DFT results

HCN(ads) on Si-terminated MoSi$_2$(112), tetragonal phase by detailed balance with unit sticking on r2SCAN+rVV10//rev-vdW-DF2 (remark: the same calculation in rev-vdW-DF2 missed its lab check on binding energies; the surface itself rearranges) -> log10 of the desorption rate constant in s⁻¹ (200 °C) -1.2, log10 of the desorption rate constant in s⁻¹ (300 °C) 2.0, log10 of the desorption rate constant in s⁻¹ (400 °C) 4.3